DFT results

otherwise clean Si (001)-2×1 surface with −3.0% in-plane lattice strain, reaction BH2* → BH* + H* (decomposition of an adsorbed fragment; the group's H moves to a surface Si atom that is three or more bonds from its site, and its B atom bonds to a surface Si atom that is two bonds from its site) at the two atoms of one dimer (Si-BH2 and Si-H), 2.22 nm² cell by RPBE//r2SCAN+rVV10 (remark: not checked against measurements; a state with two lone dangling bonds may have a lower, spin-polarized form; the surface rearranged as it relaxed) => reaction energy ΔE -0.13 eV
the reaction SiI* → I* + Si* on Si/Ti-terminated C54-TiSi2(131) (axes a < b < c) by rev-vdW-DF2 (remark: not checked against measurements; the surface itself rearranges) => ΔE of reaction with adsorbates at infinite separation -1.19 eV
dried a-SiO2 substrate with strained Si exposed at the surface and free OH at 1.4 groups/nm², reaction SnCl4 → SnCl3* + Cl*, 1.45 nm² cell by r2SCAN+rVV10 (remark: not checked against measurements; one patch of a glass that a learned potential made; the slab has a lower form) => reaction energy before product desorption, relative to the separated reactants -1.31 eV
reaction Ru(CH3C(O)CC(CH3)O)(acac)2* → Ru(acac)2* + CH3C(O)CC(CH3)O* on Ru/Si-terminated CsCl-type RuSi(110), acac: acetylacetonate by rev-vdW-DF2 (remark: this method puts whole depositions too far uphill) => ΔE of reaction with adsorbates at infinite separation -0.34 eV